Simulation summary

Formula, Symmetry, System, Theory, Result
Ba2CaMgCd2Sb2As2, "Cm, no. 8", -, hybrid DFT (HSE06), mean distance from Ba to its 11 nearest neighbours 3.707 Å
BaSrEuBi2, "P2/m, no. 10", "superlattice, 1/1 stacking", DFT-PBEsol, mean distance from Ba to its 11 nearest neighbours 3.833 Å; mean distance from Eu to its 11 nearest neighbours 3.789 Å